YSc2AlN4 in Cm, -1.5% biaxial strain in the (100) plane / PET-OMAD-S (machine-learned potential) / strain energy E_s: 7.072 meV atom⁻¹ / average in-plane normal stress (+ tensile, − compressive): -6.706 GPa